## amorphous HfO2/Co3Rh interface
r²SCAN results
remark: a learned potential made the glass; this method failed a lab check: effective work function on HfO₂
WF_eff: 4.333 eV

## amorphous HfO2/ReTc interface
r²SCAN results
remark: a learned potential made the glass; this method failed a lab check: effective work function on HfO₂
WF_eff: 4.069 eV

## amorphous Al2O3/Ga3Ag interface
r²SCAN results
remark: a learned potential made the glass; this method failed a lab check: effective work function on HfO₂
WF_eff: 4.008 eV

## amorphous Al2O3/largely disordered NiY interface, with 2 interfacial O atoms per nm²
r²SCAN results
remark: a learned potential made the glass; this method failed its lab check
WF_eff: 3.195 eV

## amorphous ZrO2/largely disordered Pb3Be interface, with 4.5 interfacial O atoms per nm²
r²SCAN results
remark: a learned potential made the glass; this method failed its lab check
WF_eff: 4.542 eV

## amorphous ZrO2/Cd3Co interface
r²SCAN results
remark: a learned potential made the glass; this method failed a lab check: effective work function on HfO₂
WF_eff: 3.898 eV

## Zr3Mo on amorphous ZrO2
r²SCAN results
remark: a learned potential made the glass; this method failed a lab check: effective work function on HfO₂
WF_eff: 3.801 eV

## amorphous ZrO2/crystalline Hf3ZrN4 interface, with 7 interfacial O atoms per nm²
r²SCAN results
remark: a learned potential made the glass; this method failed its lab check
WF_eff: 4.135 eV

## amorphous HfO2/crystalline Cu interface
r²SCAN results
remark: a learned potential made the glass; this method failed its lab check
WF_eff: 4.328 eV

## crystalline V3WN4 on amorphous HfO2 with 2 O/nm² between them
r²SCAN results
remark: a learned potential made the glass; this method failed its lab check
WF_eff: 4.496 eV

## amorphous ZrO2/Tl3Ni interface
r²SCAN results
remark: a learned potential made the glass; this method failed a lab check: effective work function on HfO₂
WF_eff: 3.890 eV

## amorphous ZrO2/crystalline Ir3Os interface
r²SCAN results
remark: a learned potential made the glass; this method failed its lab check
WF_eff: 4.963 eV

## amorphous Al2O3/largely disordered VZr interface, with 7 interfacial O atoms per nm²
r²SCAN results
remark: a learned potential made the glass; this method failed its lab check
WF_eff: 3.866 eV

## amorphous HfO2/largely disordered Tl3Ir interface, with 4.5 interfacial O atoms per nm²
r²SCAN results
remark: a learned potential made the glass; this method failed its lab check
WF_eff: 4.979 eV

## amorphous Al2O3/crystalline Hf3MoN4 interface
r²SCAN results
remark: a learned potential made the glass; this method failed its lab check
WF_eff: 4.900 eV

## amorphous HfSiO4/OsZr interface
r²SCAN results
remark: a learned potential made the glass; this method failed a lab check: effective work function on HfO₂
WF_eff: 3.887 eV